Q: What does MVS give for rhombohedral Ba<sub>2</sub>CuZn(11-20) (R3m) (8.9 Å film)?
A: The density of electronic states g(E) within roughly 0.2 eV on either side of the Fermi level is 0.971 states/eV per atom.